First-principles data

TiTaSi4 (P2_1/m, No. 11), P21/m-type order, 33% pairs of dissimilar atoms by DFT (LDA) → theoretical Eg 0.00 eV